DFT results

* yttrium-doped ZrO2 in the polar Pca2_1 phase, Y on 6.25% of cation sites with compensating V_O on 1.56% of O sites, in-plane lattice fixed to the polar phase's (111) plane at -1% biaxial strain, most stable orientation of this phase, one Zr30Y2O63 special quasirandom structure: r2SCAN+rVV10 mean Bader charge of Y 2.23 e, mean Bader charge of Zr 2.69 e, mean Bader charge of O -1.35 e
* polar orthorhombic (Pca21) HfO2 with Y on 6.25% of the cation sites and compensating vacancies on 1.56% of the O sites, (001) film at +2% biaxial strain, one quasi-random Hf30Y2O63 cell: r2SCAN+rVV10 mean Bader charge of Y 2.24 e, mean Bader charge of Hf 2.73 e, mean Bader charge of O -1.37 e
* Y-doped tetragonal (P42/nmc) Hf0.5Zr0.5O2 with Y on 6.25% of cation sites and compensating vacancies on 1.56% of O sites, in-plane lattice fixed to the polar phase's (001) plane at +2% biaxial strain, most stable orientation of this phase, one Hf15Zr15Y2O63 special quasirandom structure: r2SCAN+rVV10 (remark: the tetragonal cell is distorted, and is tetragonal only on average) mean Bader charge of Y 2.25 e, mean Bader charge of Hf 2.71 e, mean Bader charge of Zr 2.68 e, mean Bader charge of O -1.36 e
* yttrium-doped Hf0.5Zr0.5O2 in the polar Pca2_1 phase, Y on 12.5% of cation sites with compensating V_O on 3.12% of O sites, (001) film, biaxial strain ε = +2%, one quasi-random cation arrangement in a Hf14Zr14Y4O62 cell: r2SCAN+rVV10 mean Bader charge of Y 2.25 e, mean Bader charge of Hf 2.72 e, mean Bader charge of Zr 2.68 e, mean Bader charge of O -1.37 e
* Y,Ce-codoped polar orthorhombic (Pca2_1) HfO2 with Y on 12.5% and Ce on 6.25% of the cation sites and compensating vacancies on 3.12% of the O sites, no applied stress, one SQS realization with cell contents Hf26Y4Ce2O62: r2SCAN+rVV10 (remark: the polar phase is strongly distorted) mean Bader charge of Y 2.25 e, mean Bader charge of Hf 2.73 e, mean Bader charge of Ce 2.41 e, mean Bader charge of O -1.37 e